Computed values

[PBEsol] 2H-SiC (P63mc), -1.5% biaxial strain in the (0001) plane: lowest optical phonon frequency at Γ (imaginary shown as negative) = 252.3 cm^-1
[GW (G0W0 from PBE)] Li4InVO6 (Cm): calculated band gap = 5.11 eV
[r2SCAN] AlN (F-43m), -2% biaxial strain in the (111) plane: energy difference ΔE with respect to the unstrained lattice = 14.25 meV atom⁻¹, mean in-plane normal stress in the tension-positive convention = -11.32 GPa
[rev-vdW-DF2] scheelite-type hafnium germanate, biaxial ε_∥ = +1.5%, (001) plane (remark: doubtful): reciprocal of the direction-averaged inverse hole effective mass = 4.755 m_e